Computed values

| compound | system | functional | remark | result |
|---|---|---|---|---|
| bare tungsten(110) | reaction HfCl4 → HfCl3* + Cl* at a full inhibitor layer of (tert-butyl)(dimethylamino)dimethylsilane (bound by SiMe2(tBu)(NMe2) → SiC8H20N* + ½ H2; 2.0 per nm²), less one molecule per cell,, 1.48 nm² supercell | r²SCAN+rVV10 | - | r‡(Hf–Cl) for the reacting atoms 3.15 Å; r‡(Cl–W) for the reacting atoms 3.22 Å |
| bare amorphous Al2O3 | reaction HfCl4 → HfCl3* + Cl* at a full inhibitor layer of aniline (bound by aniline → C6H6N* + H*; 2.7 per nm²), less one molecule per cell,, 1.11 nm² cell | r²SCAN+rVV10 | one patch of a glass that a learned potential made | r‡(Hf–Cl) for the reacting atoms 3.73 Å; r‡(Hf–O) for the reacting atoms 2.00 Å; r‡(Cl–Al) for the reacting atoms 2.23 Å |
| bare CoSi2(111), ending in a Si-Co-Si trilayer | reaction HfCl4 → HfCl3* + Cl* at a full inhibitor layer of (dimethylamino)trimethylsilane (bound by SiMe3(NMe2) → SiC5H14N* + H*; 2.7 per nm²), 1.10 nm² cell | r²SCAN+rVV10 | a surface atom is drawn up, over an unknown barrier | r‡(Hf–Cl) for the reacting atoms 4.09 Å; r‡(Cl–Si) for the reacting atoms 2.75 Å |
| bare copper(111) | reaction HfCl4 → HfCl3* + Cl* at a full inhibitor layer of isopropanol (bound by iPrOH → C3H7O* + ½ H2; 3.4 per nm²), 1.48 nm² supercell | r²SCAN+rVV10 | includes a rearrangement of the surface; the inhibitors move aside, over an unknown barrier | r‡(Hf–Cl) for the reacting atoms 3.34 Å; r‡(Hf–Cu) for the reacting atoms 3.15 Å; r‡(Cl–Cu) for the reacting atoms 2.47 Å |
| bare iridium(111) | reaction HfCl4 → HfCl3* + Cl* at a full inhibitor layer of aniline (bound by aniline → aniline*; 1.3 per nm²), 1.59 nm² supercell | r²SCAN+rVV10 | - | r‡(Hf–Cl) for the reacting atoms 3.54 Å; r‡(Cl–Ir) for the reacting atoms 2.39 Å |
| bare tantalum(110) | reaction HfCl4 → HfCl3* + Cl* at a full inhibitor layer of aniline (bound by aniline → C6H6N* + ½ H2; 2.4 per nm²), 1.23 nm² supercell | r²SCAN+rVV10 | an unconfirmed saddle | r‡(Hf–Cl) for the reacting atoms 2.80 Å; r‡(Cl–Ta) for the reacting atoms 4.11 Å |
| Ru(0001)-(2×2)-O (0.25 ML, hcp sites) | reaction HfCl4 → HfCl3* + Cl* at a full inhibitor layer of aniline (bound by aniline → C6H6N* + ½ H2; 4.0 per nm²), 1.76 nm² supercell | r²SCAN+rVV10 | an inhibitor lifts off the surface, over an unknown barrier; includes a rearrangement of the surface; the inhibitors move aside, over an unknown barrier | r‡(Hf–Cl) for the reacting atoms 2.65 Å; r‡(Hf–O) for the reacting atoms 2.04 Å; r‡(Cl–Ru) for the reacting atoms 2.74 Å |